Simulation summary

Task: estimate the r2SCAN meta-GGA result for an O vacancy with added NH near the interface of amorphous HfO$_{2}$ on amorphous InGaZn$_{4}$O$_{7}$ (0.6 Å into the amorphous InGaZn4O7 from interface 1) (remark: one site in one model; a nearby site is lower; a lower state of another sort isn't counted; includes a wider rearrangement of the stack; a lower structure may be missing; the passivant doesn't stay bonded at the defect; an unsure charge correction; its depth differs with its charge; not checked against measurements).
Answer: passivation reaction energy (negative if exothermic) exchanging atoms with N$_{2}$ molecules and H$_{2}$ molecules, Fermi level at mid-gap of amorphous InGaZn$_{4}$O$_{7}$ -0.64 eV and passivation reaction energy (negative if exothermic) from NH$_{3}$, releasing H$_{2}$, Fermi level at mid-gap of amorphous InGaZn$_{4}$O$_{7}$ 0.35 eV